Calculated properties

Ba₂BiO₆Os [R3̄] by r²SCAN (remark: not the ground state) → ΔHf -2.0 eV atom⁻¹